Computed values

Q: What does DFT (PBEsol) give for MgCdZnO$_{3}$ (P3m1) (remark: doubtful)?
A: The hole effective mass (harmonic mean over directions) is 0.408 m0.

Q: What does DFT-LDA give for Zn$_{4}$ZrSnSiGeN$_{8}$ (P1)?
A: The hole effective mass (harmonic mean over directions) is 0.678 m0.

Q: What does DFT (PBE) give for InGaSc2O6 (Cm)?
A: The hole effective mass (harmonic mean over directions) is 4.180 m0.

Task: estimate the LDA+U result for an ultrathin sheet of poitevinite (H$_{2}$CuSO$_{5}$) (1-layer) (remark: doubtful).
Answer: hole effective mass (harmonic mean over directions) 4.499 m0

Q: What does DFT (PBE) give for an ultrathin sheet of Ga$_{2}$SeS (R3m) (1-layer)?
A: The hole effective mass (harmonic mean over directions) is 2.943 m0.

Q: What does r2SCAN meta-GGA give for In2GaAl3SbAs5 (Cm)?
A: The hole effective mass (harmonic mean over directions) is 0.164 m0 and the ΔE$_{mix}$ vs. Cm In$_{2}$GaAl$_{3}$Sb$_{6}$ and Cm In$_{2}$GaAl$_{3}$As$_{6}$ is 13.72 meV/atom.

Task: estimate the DFT (PBE) result for MgCd$_{2}$Zn$_{3}$O$_{6}$ (Cm).
Answer: hole effective mass (harmonic mean over directions) 0.400 m0

Q: What does DFT (PBE) give for Cd$_{9}$ZnHg$_{2}$S$_{12}$ (Cm)?
A: The hole effective mass (harmonic mean over directions) is 0.291 m0.

Task: estimate the PBE+D3(BJ) result for WMoSTe3 (Pmn21) (remark: doubtful).
Answer: hole effective mass (harmonic mean over directions) 1.302 m0

Q: What does mBJ give for B6N3As2P (P31m)?
A: The hole effective mass (harmonic mean over directions) is 0.327 m0.

Task: estimate the DFT (PBE) result for WMo$_{3}$S$_{8}$ (Pm).
Answer: hole effective mass (harmonic mean over directions) 0.663 m0

Q: What does PBE+D4 give for zinc-blende cadmium selenide?
A: The hole effective mass (harmonic mean over directions) is 0.146 m0, the Hill-averaged shear modulus G$_{H}$ is 13.98 GPa, the polycrystalline Young's modulus (Hill) is 38.31 GPa, the C$_{11}$ is 59.47 GPa, the C$_{12}$ is 44.03 GPa and the C$_{44}$ is 20.80 GPa.
In the lab, CdSe (F-43m) shows a Young's modulus of 53 GPa (film, on GaSb (211)B substrate, nanoindentation). In the lab, CdSe (P63mc) shows a hole mass of 0.6 m_e (density-of-states) and a shear modulus of 15.3 GPa.